{"formula": "wurtzite GaN", "sg": "P63mc", "case": "Ge–P defect pair (Ge_Ga–P_N), charge +1, Cs symmetry", "xc": "HSE06 at r2SCAN's lattice", "bond length r(P–Ge) in the defect centre [Å]": 2.175}